Calculated properties

Calculations on tin ditelluride (P3̄m1) with hybrid DFT (HSE06) yield a computed bandgap of 0.00 eV.